First-principles data

LuPtPb (F-43m) was studied in DFT (r2SCAN), where its cell volume per atom equals 24.2 Å³ per atom.
Within hybrid DFT (HSE06), LaY2AuO6 (P-1) is found to have a computed smallest direct gap of 3.39 eV.
Zn₁₅PtSn₈O₃₂ (C2/m) was studied in r2SCANh, where its cell volume per atom equals 11.6 Å³ per atom.
Fe₃Pd₅Al (C2) was studied in DFT (r2SCAN), where its cell volume per atom equals 14.0 Å³ per atom.
the (331) VW surface (Fd-3m) was studied in DFT (r2SCAN), where its surface energy σ equals 3.28 J/m².
Within r2SCANh, PbCdTeO₆ (P312) is found to have a total magnetic moment per atom of 0.00 Bohr magnetons per atom.
Within DFT-PBEsol, the (10-17) surface of La2NS (R-3m) is found to have an electron work function of 2.25 eV.
NaBiO3 (R3c) was studied in hybrid DFT (HSE06), where its computed smallest direct gap equals 1.40 eV.
Within hybrid DFT (HSE06), SnTa₂O₆ (Pnma) is found to have a computed VBM–CBM gap of 3.43 eV.
Within DFT (r2SCAN), MgTiPt₂ (Fm-3m) is found to have a shear modulus of elasticity of 31 GPa and a tensile modulus of 89 GPa.
Within r2SCAN+rVV10, rocksalt lead sulfide is found to have a mass per unit volume of 7.56 g/cm^3 and a cohesive energy per atom of 3.74 eV per atom. Measurements on it find a density of 7.58 g/cm³ (galena, specific gravity) and a cohesive energy of 574.2 kJ/mol (298.15 K, atomisation enthalpy at 298 K).
Within r2SCAN+rVV10, a neutral Se vacancy in Ba4Bi2Se (I-42d) is found to have a net magnetic moment of the vacancy supercell relative to the pristine supercell of 0.00 Bohr magnetons.
the (10-13) Mo₅N₃ surface (P6₃/mmc) was studied in DFT (r2SCAN), where its surface energy σ equals 2.65 J/m².
Within r2SCANh, CsCa₈Ga₈GeTa₃Si₆O₄₂ (P1) is found to have a computed VBM–CBM gap of 5.17 eV.
PdPt5 (Cmmm) was studied in DFT (r2SCAN), where its bulk modulus K equals 249 GPa.
Within DFT (r2SCAN), Li₂PO₂N (Cmc2₁) is found to have a bulk modulus K of 95 GPa.